Calculated properties

r2SCAN+rVV10 gives interstitial Mo in trigonal Te in P3121 a shortest Mo–Te bond length, q = +3 of 2.61 angstrom and a shortest Mo–Te bond length, q = +2 of 2.69 angstrom.